DFT results

Formula, Space group, System, Theory, Remark, Energy relative to the R3m structure [meV/atom]
GaS, "R-3m, #166", -, PET-OMat-S+D3(BJ) (machine-learned potential), -, 2.40
GeC, "P4_2/mnm, #136", -, PBEsol+D3(BJ), -, 113.3
Zn2SSe, "P-4m2, #115", -, PBEsol+U, -, -2.64
Zr2GaC, "R-3m, #166", -, HISS, doubtful: it includes the strain energy of another functional's geometry, -18.28
Mg2STe, "I-42d, #122", -, DFT-LDA, doubtful: it includes the strain energy of another functional's geometry, -40.24
SrCO3, "C2/m, #12", -, r2SCAN meta-GGA, -, 9.65
ZnHOF, "R3m, #160", space group Cm before optimization, DFT-LDA, doubtful: it includes the strain energy of another functional's geometry, 0.01
wurtzite MgTe, "P6_3mc, #186", -, r2SCAN meta-GGA, -, -0.48